DFT results

r2SCAN+D3(BJ) predicts that CdSn<sub>2</sub>ZnO<sub>4</sub> (Pmm2) (under 9 GPa pressure) has a longest distance from Sn to its first shell of neighbours of 2.153 Å and a change in volume of -17.02 %.
GGA-PBE predicts that Sn4Ge9Si3 (Cm) (-2% biaxial strain in the (100) plane) has a longest distance from Sn to its first shell of neighbours of 2.788 Å and a strain normal to the (100) plane of 0.862 %.